We ran PBEsol on NaNdO₂ (sodium neodymium oxide) [R3̄m] and found that its density is 5.615 g/cm³, its mean distance to the nearest neighbour is 2.404 Å, its lattice constant a is 3.514 Å, its lattice constant c is 16.52 Å and its mean distance from the Na site to its 6 nearest neighbours is 2.564 Å.
When Lu₂SSe₂ [Immm] is calculated with r2SCAN, the density is 6.893 g/cm³, the mean distance to the nearest neighbour is 2.736 Å, the lattice constant a is 3.889 Å, the lattice constant b is 5.567 Å, the lattice constant c is 12.02 Å and the mean distance from the Lu site to its 6 nearest neighbours is 2.761 Å.